First-principles data

Sn₂C₁₃Si (P3m1, No. 156)
functional: HSE06 hybrid DFT
calculated band gap: 0.0 eV

Ta₃Cr₂Mo₄ (P3̄m1, No. 164)
functional: MACE-MPA-0 (machine-learned potential)
bulk modulus: 279 GPa

Dy₂CuGa (P4/mmm, No. 123)
functional: HISS
remark: not the ground state
density of states within about 0.2 eV of the Fermi energy: 0.489 states/eV per atom
spin polarization near the Fermi level: 14.70 %
largest atomic spin magnetic moment: 5.088 μB

Te₂I (ditellurium iodide) (C2/m, No. 12), applied [001]–[010] shear of +4.5%
functional: HSE06+D3
mean nearest-neighbour distance: 2.918 Å
shortest Te–X distance (X in the first shell): 2.801 Å
maximum distance from Te to its first-shell neighbors: 3.076 Å

UAl2 (Fd-3m), +1% uniaxial strain along [001]
functional: r2SCAN meta-GGA
calculated band gap: 0.0 eV
lab value: unstrained UAl2 (Fd-3m): band gap = 0 eV (a metal, no gap)

GeSb (germanium antimonide) (R3m, No. 160)
functional: r²SCAN+rVV10
bulk modulus: 30 GPa

HgGaSbSe (R3m, No. 160)
functional: DFT (PBEsol)
G_Hill: 22.93 GPa
polycrystalline Young's modulus (Hill): 59.75 GPa
elastic stiffness c11: 82.73 GPa
elastic stiffness c12: 32.73 GPa
elastic stiffness c13: 31.33 GPa
elastic stiffness c33: 100.4 GPa

Ba2Cd4InSi3 (P-4m2)
functional: mBEEF
E_form: -0.2 eV/atom